Simulation summary

LDA gives a zinc-for-gallium substitution (site 1 of 5) in AlAsGa<sub>5</sub>P<sub>5</sub> [#6] (substitution level 1/10) a length of lattice vector a of 6.632 Å, a cell parameter along the b axis of 3.835 Å, a length of lattice vector c of 9.454 Å, an avg. dopant–NN distance (4 neighbors) of 2.331 Å and a change in cell volume per atom of -0.398 %.